{"formula": "trigonal Hg4Cd2S3Se3", "sg": "P3m1", "xc": "r²SCAN", "incompressibility [GPa]": 54}
{"formula": "tetragonal MnNi3La2Ge4", "sg": "P-4m2", "xc": "r²SCAN", "incompressibility [GPa]": 108}
{"formula": "RuCo2NiRhAl5", "sg": "Amm2", "xc": "MACE-MPA-0 (machine-learned potential)", "incompressibility [GPa]": 191}
{"formula": "cubic Co4RhTa", "sg": "F-43m", "xc": "MACE-MPA-0 (machine-learned potential)", "incompressibility [GPa]": 240}
{"formula": "monoclinic AlCsSe2", "sg": "C2/c", "xc": "HSE", "incompressibility [GPa]": 13}
{"formula": "orthorhombic ordered NbGa0.75Al0.25", "sg": "Pmm2", "xc": "GGA-PBEsol", "incompressibility [GPa]": 166}
{"formula": "FeCu4S5", "sg": "I-4", "xc": "MACE-MPA-0 (machine-learned potential)", "incompressibility [GPa]": 74}
{"formula": "orthorhombic NiCo3Fe4", "sg": "Pmmm", "xc": "EAM (force field)", "incompressibility [GPa]": 172}
{"formula": "cubic AlTi7N2", "sg": "Fm-3m", "xc": "GGA-PBEsol", "incompressibility [GPa]": 174}
{"formula": "CdSnGePAs", "sg": "P1", "xc": "PET-MAD-S 1.6 (machine-learned potential)", "incompressibility [GPa]": 56}
{"formula": "tetragonal NiCs2F5", "sg": "P4/mmm", "xc": "PET-OMat-S (machine-learned potential)", "incompressibility [GPa]": 23}
{"formula": "tetragonal TiCdK2O4", "sg": "I-4", "xc": "GGA-PBEsol", "incompressibility [GPa]": 44}